Simulation summary

When K3GaP2 (space group #15) is calculated with HSE06@PBE, the computed E_g is 1.88 eV. We ran HSE06@PBE on Cs4Li2InGaCl12 (space group I4/mmm) and found that its computed E_g is 2.16 eV.